Computed values

DFT-r2SCAN gives Sc2As (P-62m) a lattice constant a of 7.329 Å and a lattice constant c of 3.870 Å. DFT-r2SCAN predicts that titanium on the platinum site in Pt3Al (Pm-3m) (8.33% Ti substitution) has a lattice constant a of 3.900 Å, a mean distance from the doped site to its 12 nearest neighbours of 2.760 Å and a change in volume per atom of 0.709 %. DFT-r2SCAN predicts that NaRuPb2O6 (P21/c) has a lattice constant a of 5.556 Å, a lattice constant b of 5.783 Å, a lattice constant c of 9.732 Å, a density of 8.075 g/cm³, a mean distance to the nearest neighbour of 2.037 Å and a β of the conventional cell of 123.4 °. DFT-r2SCAN predicts that selenium on the carbon site (site 4 of 4) in 8H-silicon carbide (3.12% Se substitution) has a lattice constant a of 3.100 Å, a lattice constant c of 20.31 Å, a mean distance from the doped site to its 4 nearest neighbours of 2.310 Å and a change in volume per atom of 2.241 %.